DFT results

Compound & Space group & Theory & Result \\
\hline
RbHg$_{2}$InI$_{4}$ & P1 & r2SCAN+rVV10 & quadrupole coupling size (In) 66.0 MHz; highest NQR line (In) 10.6 MHz \\
BaRhZn$_{2}$In & P4/mmm & r2SCAN & quadrupole coupling size (In) 588 MHz; highest NQR line (In) 98.1 MHz \\
CuCrP$_{2}$S$_{6}$ & P2$_{1}$/c & r2SCAN+rVV10 & quadrupole coupling size (Cr) 3.69 MHz; highest NQR line (Cr) 2.09 MHz \\
KAgTcBr$_{6}$ & P$\bar{3}$1c & r2SCAN+rVV10 & quadrupole coupling size (Br) 235 MHz; highest NQR line (Br) 119 MHz \\